vdW-DF-C09 gives a (11-20) slab of B4 magnesium oxide (slab thickness = 8.3 Å) (remark: doubtful: it includes the strain energy of another functional's geometry) a surface energy of 1.71 J/m2. When MgO (Fm-3m) is measured, the mean surface energy is 1 J/m² (298 K, in vacuum or inert gas). vdW-DF-cx predicts that the (100) surface of AuPS4 (space group I-4) (16.4 Å film) (remark: doubtful: it includes the strain energy of another functional's geometry) has a surface energy of -0.09 J/m2. PET-MAD-S 1.6 (machine-learned potential) gives a (010) slab of Ta3B4 (space group Immm) (slab thickness = 6.5 Å) a surface energy of 3.86 J/m2. r2SCAN meta-GGA predicts that the (110) surface of TiWRh2 (space group P4/mmm) (3.9 Å film) (remark: doubtful: it includes the strain energy of another functional's geometry) has a surface energy of 2.40 J/m2. DFT-LDA predicts that the (110) surface of rock-salt YN (space group Fm-3m) (3.4 Å film) (remark: doubtful: it includes the strain energy of another functional's geometry) has a surface energy of 1.93 J/m2. PET-OMAD-S (machine-learned potential) gives a (0001) slab of Li5Sn2 (space group R-3m) (slab thickness = 6.6 Å) a surface energy of 0.67 J/m2. DFT (PBE) predicts that a (110) slab of chalcopyrite copper indium diselenide (slab thickness = 8.2 Å) (remark: doubtful: it includes the strain energy of another functional's geometry) has a surface energy of 0.35 J/m2. DFT (PBEsol) gives the (110) surface of cubic Cs3AlF6 (space group Fm-3m) (13.0 Å film) a surface energy of 0.23 J/m2. DFT (PBEsol) gives a (10-10) slab of L11 NiCu (slab thickness = 4.3 Å) a surface energy of 2.31 J/m2. WC gives the (001) surface of B20 NiSi (space group P213) (9.0 Å film) (remark: doubtful: it includes the strain energy of another functional's geometry) a surface energy of 1.08 J/m2. DFT (PBEsol) gives a (110) slab of OsRuAl4 (space group C2/m) (slab thickness = 8.8 Å) a surface energy of 2.55 J/m2. PET-OMat-S (machine-learned potential) gives the (010) surface of PtNiGeSi (space group P21/m) (3.6 Å film) a surface energy of 0.95 J/m2. r2SCAN meta-GGA predicts that the (11-20) surface of CoPtSi4 (space group R-3m) (3.9 Å film) (remark: doubtful: it includes the strain energy of another functional's geometry) has a surface energy of 1.51 J/m2. DFT-LDA gives the (100) surface of HfSnO4 (space group Cmmm) (13.5 Å film) (remark: doubtful: it includes the strain energy of another functional's geometry) a surface energy of 1.23 J/m2. PET-OMat-S (machine-learned potential) predicts that a (100) slab of RuNiSi2 (space group P2_1) (slab thickness = 9.1 Å) has a surface energy of 2.29 J/m2. DFT (PBEsol) predicts that a (010) slab of α-tin monosulfide (slab thickness = 4.0 Å) has a surface energy of 0.34 J/m2. PET-MAD-S 1.6 (machine-learned potential) predicts that a (11-20) slab of ordered Al0.5Ga0.5N (space group P3m1) (slab thickness = 6.3 Å) has a surface energy of 2.16 J/m2. r2SCAN meta-GGA predicts that the (11-20) surface of Pb2TeS (space group R-3m) (8.7 Å film) (remark: doubtful: it includes the strain energy of another functional's geometry) has a surface energy of 0.29 J/m2. r2SCAN meta-GGA predicts that a (11-20) slab of TaPbSe2 (space group P-6m2) (slab thickness = 7.0 Å) (remark: doubtful: it includes the strain energy of another functional's geometry) has a surface energy of 0.81 J/m2. MACE-MPA-0+D3(BJ) (machine-learned potential) predicts that a (001) slab of CsGaS2-mC16 (slab thickness = 11.1 Å) has a surface energy of 0.53 J/m2. DFT (PBEsol) gives a (010) slab of ZnCd2Hg3S3Te3 (space group Cm) (slab thickness = 19.5 Å) a surface energy of 0.22 J/m2. SevenNet-l3i5 (machine-learned potential) predicts that the (11-20) surface of In3Ga2P4As (space group R3m) (4.1 Å film) has a surface energy of 0.47 J/m2. DFT (PBEsol) predicts that a (010) slab of ordered Ge0.5Si0.5O2 (space group Cc) (slab thickness = 4.4 Å) (remark: doubtful: it includes the strain energy of another functional's geometry) has a surface energy of 0.46 J/m2. DFT-LDA predicts that the (001) surface of PdTeSe (space group C2/m) (17.3 Å film) (remark: doubtful: it includes the strain energy of another functional's geometry) has a surface energy of 0.52 J/m2.